Calculated properties

GaTiO3 (space group R3c) by PET-OMat-S (machine-learned potential) → cell volume per atom 10.6 Å3/atom